Simulation summary

Within rev-vdW-DF2, SiHF<sub>3</sub> adsorbed on the Co/Si-terminated CoSi<sub>2</sub>(110) surface is found to have a change in zero-point vibrational energy (ZPVE) upon adsorption of 0.02 eV, a Bader charge on the adsorbate (net) of -0.05 e, a ΔΦ upon adsorption (1 adsorbate per 1.21 nm²) of 0.14 eV and a highest adsorbate normal-mode frequency (harmonic approximation) of 2290 cm^-1.
Within rev-vdW-DF2, HiPr-amd adsorbed on Al/Cu-terminated θ-CuAl2(101) (HiPr-amd: N,N'-diisopropylacetamidine) is found to have a change in zero-point vibrational energy (ZPVE) upon adsorption of 0.07 eV, a Bader charge on the adsorbate (net) of -0.15 e, a ΔΦ upon adsorption (1 adsorbate per 1.88 nm²) of -1.31 eV and a highest adsorbate normal-mode frequency (harmonic approximation) of 3479 cm^-1.